RPBE//rev-vdW-DF2 predicts that dissociation of surface-bound cyclo[C(CH2CH3)(SiI2)CHCHCHCH] into cyclo[C(CH2CH3)(SiI)CHCHCHCH]* and I* on CoSi2(111) terminated by Si (remark: the saddle has no imaginary mode on a rigid slab) has an intrinsic activation energy of the surface step, from the adsorbed reactant of 0.02 eV. B2GP-PLYP-D3(BJ)//ωB97X-D3(BJ) gives the gas-phase dissociation C2F3Br → CFBr + CF2 (parent molecule: bromotrifluoroethylene) (remark: not checked against measurements) a bond cleavage energy at 0 K of 3.68 eV. RPBE//r²SCAN+rVV10 predicts that H2 adsorbed on pristine Ir(111) (1.02 nm² cell) (remark: not checked against measurements) has a molecular ΔE_ads (negative for binding) of 0.05 eV. HSE06-D3(BJ)//r²SCAN+rVV10 gives the reaction O-H* + MoO2Br2 → O-MoO2Br* + HBr at a full inhibitor layer of aniline (bound by aniline + OH* → C6H6N* + H2O; 4.5 per nm²), less one molecule per cell, on amorphous Al2O3 with 7.2 OH per 100 Å² of surface (1.11 nm² cell) (remark: not checked against measurements; one patch of a glass that a learned potential made; the slab has a lower form) a net reaction energy with reactants and products at infinite separation of 0.57 eV. DFT-r2SCAN gives m-Hf0.5Zr0.5O2 (space group P21/c) with substitutional Y at 3.12% and Gd at 3.12% of cation sites plus charge-compensating vacancies at 1.56% of O sites (stress-free, one quasi-random Hf15Zr15YGdO63 cell) a one third of the trace of the static dielectric tensor at fixed strain of 18.6, a lowest eigenvalue of the clamped static dielectric tensor of 15.8, an intermediate principal clamped static permittivity ε^S of 19.2 and a largest principal static dielectric constant at fixed strain of 20.8. DFT-HSE06 gives interstitial Co in MgO (space group Fm-3m) (with the pure elements as reservoirs) (remark: a lower state may be missing; a hybrid suits this metal reservoir poorly; not checked against measurements) a formation energy (EF = Eg/2) of 6.91 eV, an energetically most favorable charge state, Fermi level halfway between VBM and CBM of 1 e, a formation energy at the VBM for charge state +3 of 0.58 eV, a formation energy at the VBM for charge state +2 of 0.99 eV, a formation energy at the VBM for charge state +1 of 3.64 eV and a formation energy at the VBM for charge state 0 of 8.67 eV. DFT-r2SCAN predicts that the P21/c monoclinic phase of HfO2 with Cr dopants at 12.5% of cation sites and charge-neutralizing O vacancies at 3.12% of sites (stress-free, one quasi-random Hf28Cr4O62 cell) (remark: not checked against measurements) has a theoretical band gap (counting any defect levels) of 1.66 eV. DFT-HSE06 gives Pt on Zn's site in wurtzite ZnO (space group P63mc) (charge +1, spin 1/2, about Cs symmetry, nucleus: Zn with 4 O at 1.96 to 2.01 Å, 3.05 Å from the atom with the most spin, mean of 2 alike) (remark: the isotropic part lacks core polarization) a ⁶⁷Zn Fermi contact parameter a of -7.34 MHz and an axial component (A∥ − A_iso)/2 of the ⁶⁷Zn hyperfine tensor of -0.68 MHz.